DFT (r2SCAN) run on Ta6O13 in C2/m finished: shortest Ta–O bond length = 1.80 Å